A (010)-oriented surface of orthorhombic intermetallic Y3Pd3InAl2 (Amm2, #38) (outermost layer Al, subsurface Pd and, on the other side, outermost layer YPdIn, subsurface Al) was studied in r²SCAN, where its mean surface energy equals 1.41 J/m² and its mean tensile surface stress averaged over directions equals 0.9 N/m.
A (011)-oriented surface of orthorhombic holmium aluminum silicide (Ho2AlSi2) (Immm, #71) (outermost layer HoSi, subsurface Al) was studied in r²SCAN, where its tensile surface stress averaged over directions equals 2.5 N/m.
Neutral V_In in hexagonal intermetallic LaNiIn (P-62m, #189) (In-rich) was studied in r²SCAN, where its unrelaxed formation energy equals 2.21 eV and its change of net moment equals 0.0 μB.
stannite-type Cu2HgS4Sn was studied in r2SCAN with HSE06 band edges, where its p type limit above valence band equals 0.18 eV and its n type limit below conduction band equals -0.02 eV.